Computed values

bare (0001)-oriented ruthenium surface, F atom (in F3W; bonded to W) of the adsorbed product of the step WF4* → WF3* + F* (earlier: WF6 dissociates at its bond to F, then the fragment gives F to the face), coverage 0.99 per nm²; r2SCAN ΔSCF on r2SCAN+rVV10 geometries (remark: its lab check passed, but had no case like this; the product may have lower forms); BE(F 1s) relative to the Fermi edge with single-line experimental calibration 683.52 eV
hydroxylated α-Al2O3(0001) surface with 15.3 bridging OH groups per nm², F atom (in F4Mo; bonded to Mo; accepting an H bond from O; one of 4 alike) of the adsorbed product of the step O-H* + O-MoF5* → (O)2MoF4* + HF (earlier: MoF6 binds at O-H and loses F as HF), coverage 0.73 per nm²; r2SCAN ΔSCF on r2SCAN+rVV10 geometries (remark: its lab check passed, but had no case like this; the product may have lower forms); BE(F 1s) relative to E_vac of the surface prior to adsorption (single-line experimental calibration) 688.23 eV